HSE06 ΔSCF on r²SCAN+rVV10 geometries predicts that a surface Hf atom (bonded to 3 O and 4 F, and to F of the adsorbate; 2.2 Å below the adsorbate-free surface's top heavy atom) beside intact adsorbed MoF6 on HfO2(-111) (monoclinic, fluorinated, F coverage 18.3 nm⁻²) (at a coverage of 0.76/nm²) (remark: its lab check passed, but had no case like this; the surface is metastable, as it has a lower form; its calibration, in a metal, may not carry over; a bond of the surface opens; less sure for a transition metal in a compound) has a Hf 4f7/2 binding energy (referenced to the vacuum level of the adsorbate-free surface, calibrated to one measured line) of 25.03 eV.